Calculated properties

When InGaN2 [P2/m] is calculated with r2SCAN meta-GGA, the mean distance from the In site to its 6 nearest neighbours is 2.280 Å. We ran r2SCAN meta-GGA on In2Si2O7 [P21/c] and found that its mean distance from the In site to its 6 nearest neighbours is 2.179 Å. When YInCu2Te4 [P2/m] is calculated with r2SCAN meta-GGA, the mean distance from the In site to its 6 nearest neighbours is 3.015 Å. We ran r2SCAN meta-GGA on La3YIn2Se3S3 [Cm] and found that its mean distance from the In site to its 6 nearest neighbours is 3.132 Å. We ran r2SCAN meta-GGA on Li2YInSeS3 [Pm] and found that its mean distance from the In site to its 6 nearest neighbours is 2.697 Å. When TaInF6 [Fm-3m] is calculated with HSE06 hybrid DFT (remark: doubtful), the mean distance from the In site to its 6 nearest neighbours is 2.838 Å. When ScGe2InSeS4 [Cm] is calculated with GGA-PBEsol, the mean distance from the In site to its 6 nearest neighbours is 2.681 Å. When Ge2BiInTe5 [Cm] is calculated with r2SCAN meta-GGA, the mean distance from the In site to its 6 nearest neighbours is 3.077 Å. We ran HSE06 hybrid DFT on InAlO3 [P21/m] and found that its mean distance from the In site to its 6 nearest neighbours is 2.181 Å. When In6Sb3Te2Se [C2/m] is calculated with r2SCAN meta-GGA, the mean distance from the In site to its 6 nearest neighbours is 3.044 Å. When Cs3LaIn2S6 [Cm] is calculated with r2SCAN meta-GGA, the mean distance from the In site to its 6 nearest neighbours is 2.701 Å. When Rb2InScS4 [P2/m] is calculated with r2SCAN meta-GGA, the mean distance from the In site to its 6 nearest neighbours is 2.669 Å.